a rutile TiO2 supercell (8 formula units) with 1 Zn and 2 Sb substituting for Ti atoms (stress-free Imm2 phase, lowest-energy configuration sampled, parent rutile axes ordered a ≤ b) was studied in LDA (remark: the same calculation in PBEsol on the r2SCAN+rVV10 structure missed its lab check), where its optical dielectric constant ε_opt (E ∥ a) equals 5.94, its relative permittivity at optical frequencies for E ∥ b equals 5.94 and its optical-frequency dielectric constant for E ∥ c equals 6.64.